Computed values

HSE run on Ge4Se3S (P-1), magnesium in an interstitial position, an ordered alloy (remark: the guest may have taken a host atom's site) finished: nearest-neighbour Mg–S distance, charge state 0 = 2.38 Å
DD-RSH-CAM run on galena (PbS) (Fm-3m), interstitial Mg finished: nearest-neighbour Mg–S distance, charge state +2 = 2.45 Å